Calculated properties

CdO2 (No. 58) was studied in r²SCAN+rVV10, where its volume equals 12.5 Å³ per atom. Sr3BeO4 (R-3c) was studied in r2SCAN meta-GGA, where its volume equals 14.6 Å³ per atom. Co2Er3Ge3 (No. 63) was studied in r2SCAN meta-GGA, where its volume equals 18.4 Å³ per atom. ThNa6K2Te6 (No. 148) was studied in r²SCAN+rVV10, where its volume equals 33.8 Å³ per atom.